Calculated properties

Task: estimate the DFT-r2SCAN result for LaFe₆Pt₂InSb₂₄ in R3̄.
Answer: magnetization M 0.00 Bohr magnetons per atom

Q: What does DFT-r2SCAN give for PbSc2Te3Se in R3m?
A: The magnetization M is 0.00 Bohr magnetons per atom.

Q: What does r²SCAN+rVV10 give for Hg2Cd2ZnTe5 in I-4m2?
A: The magnetization M is 0.00 Bohr magnetons per atom.

Q: What does DFT-r2SCAN give for Pt₂HfO₆ in P4₂/mnm?
A: The magnetization M is 0.00 Bohr magnetons per atom.

Task: estimate the DFT-r2SCAN result for KBa2CrNbReO9 in P3m1.
Answer: magnetization M 0.07 Bohr magnetons per atom

Task: estimate the DFT-r2SCAN result for PoTe₄At₅ in I4/mmm.
Answer: magnetization M 0.00 Bohr magnetons per atom

Q: What does DFT-r2SCAN give for Pb₂Pd₃O₉ in I23?
A: The magnetization M is 0.00 Bohr magnetons per atom.

Q: What does r²SCAN+rVV10 give for K₂Cu₃S₂Br in R3̄m?
A: The magnetization M is 0.00 Bohr magnetons per atom.

Task: estimate the DFT-r2SCAN result for LiMg₂Ga₄ in I4/mmm.
Answer: magnetization M 0.00 Bohr magnetons per atom

Task: estimate the r²SCAN+rVV10 result for OsSiTe in P2₁/c.
Answer: magnetization M 0.00 Bohr magnetons per atom

Task: estimate the DFT-HSE06 result for Mg₂AsI₆Br in P1̄.
Answer: magnetization M 0.00 Bohr magnetons per atom

Task: estimate the rev-vdW-DF2 result for Pd₅P₈S₂ in P2₁/c.
Answer: magnetization M 0.00 Bohr magnetons per atom

Q: What does r²SCAN+rVV10 give for Cs₂Cd₃Te₄ in P2/c?
A: The magnetization M is 0.00 Bohr magnetons per atom.

Q: What does DFT-r2SCAN give for CsSrBiO3 in P213?
A: The magnetization M is 0.00 Bohr magnetons per atom.

Task: estimate the DFT-PBEsol result for Li2In3Ge3 in Imm2.
Answer: magnetization M 0.00 Bohr magnetons per atom

Task: estimate the DFT-HSE06 result for PrEu₂TaO₆ in P2₁/c (remark: 4f moments left out).
Answer: magnetization M 0.00 Bohr magnetons per atom

Q: What does DFT-HSE06 give for KCN3 in P1?
A: The magnetization M is 0.00 Bohr magnetons per atom.

Task: estimate the DFT-r2SCAN result for vanadium(II) fluoride (VF₂) in Pa3̄.
Answer: magnetization M 0.00 Bohr magnetons per atom

Task: estimate the r²SCAN+U result for Cs₆MnFeO₆ in P2₁ (remark: the magnetic order is undecided).
Answer: magnetization M 0.07 Bohr magnetons per atom

Task: estimate the DFT-r2SCAN result for PbBiMnO4 in Pbam.
Answer: magnetization M 0.00 Bohr magnetons per atom

Task: estimate the DFT-r2SCAN result for rhombohedral yttrium oxyfluoride in R3̄m.
Answer: magnetization M 0.00 Bohr magnetons per atom

Q: What does r²SCAN+rVV10 give for Pb₃GeTe₃S in R3m?
A: The magnetization M is 0.00 Bohr magnetons per atom.

Task: estimate the r²SCAN+rVV10 result for Hg₂AuAlTe₄ in I4̄2m.
Answer: magnetization M 0.00 Bohr magnetons per atom

Task: estimate the vdW-DF-cx result for IrTe2 in P-1.
Answer: magnetization M 0.00 Bohr magnetons per atom